A15 Nb3Ir, vanadium substitutional on Ir, substitution level 1/8 / HSE06 hybrid DFT (remark: doubtful) / ΔE_sub: 2.1 eV
ZrNb2Al (P4/mmm), Sn substituting for Al, 1 in 8 / PET-OMat-S (machine-learned potential) / ΔE_sub: 0.0 eV
Y2NbIr3 (P63/mmc, no. 194), Ta substitutional on Y, substitution level 1/12 / PET-OMat-S (machine-learned potential) / ΔE_sub: 1.5 eV
B11 TiAu, Re substitutional on Ti, substitution level 1/16 / HSE06 hybrid DFT / ΔE_sub: 1.4 eV
CdI2-type stannic selenide, Bi substitutional on Se, substitution level 1/18 / HSE06+D3(BJ) (remark: doubtful: it includes the strain energy of another functional's geometry) / ΔE_sub: 2.0 eV
Na3NpO4 (Fmmm, no. 69), F substitutional on O (site 2 of 3), substitution level 1/16 / SevenNet-l3i5 (machine-learned potential) / ΔE_sub: -0.6 eV
Zr2PdNiCu2Ga2 (P-4m2, no. 115), Al substitutional on Ga, substitution level 1/8 / BEEF-vdW (remark: doubtful: it includes the strain energy of another functional's geometry) / ΔE_sub: -0.3 eV
SrRhPF (P4/nmm, no. 129), In substitutional on Rh, substitution level 1/8 / vdW-DF3-opt1 (remark: doubtful: it includes the strain energy of another functional's geometry) / ΔE_sub: 2.6 eV